Simulation summary

clean C(100)-(2×1) surface of diamond, with symmetric dimers, after uptake of 11.9 Cl atoms/nm², 1.01 nm² supercell / r2SCAN+rVV10 (remark: r2SCAN+rVV10's magnetism here may be an artefact; this method missed its lab check on level shifts) / modification-induced vacuum level shift, measured against the potential deep inside the slab 0.01 eV
AlN(0001), with three F for every four top Al atoms, after adsorbing 2.0 HF per nm², 1.00 nm² cell / r2SCAN+rVV10 (remark: a rebuilt layer, which a real surface needn't reach; the polar slab has an unscreened field) / modification-induced vacuum level shift, measured against the potential deep inside the slab 0.12 eV
rearranged bare (0001) surface of β-Si$_{3}$N$_{4}$ after bromine replaces 2.7 nitrogen atoms per square nanometer in a ratio of 3 Br to one N, 1.50 nm² supercell / HSE06//r2SCAN+rVV10 (remark: a rebuilt layer, which a real surface needn't reach) / modification-induced vacuum level shift, measured against the potential deep inside the slab 0.04 eV
SrO-terminated, hydroxylated and reconstructed tetragonal SrTiO$_{3}$(001) surface with two-Sr-bridging OH and lattice OH, after exchanging 0.8 OH per nm² for F, 1.21 nm² supercell / HSE06//r2SCAN+rVV10 / modification-induced vacuum level shift, measured against the potential deep inside the slab 0.28 eV
Ge(110) with top-site H termination (one H per top Ge atom) and 4.4 Br per nm² substituted for H, 1.36 nm² supercell / r2SCAN+rVV10 (remark: this method missed its lab check on level shifts) / modification-induced vacuum level shift, measured against the potential deep inside the slab 1.04 eV
GaN(0001), with OH on three in four of the top Ga atoms and H2O on the rest, after adsorbing 1.0 HF per nm², 1.05 nm² cell / HSE06//r2SCAN+rVV10 (remark: a rebuilt layer, which a real surface needn't reach; the polar slab has an unscreened field; the starting surface has a lower form) / modification-induced vacuum level shift, measured against the potential deep inside the slab 0.55 eV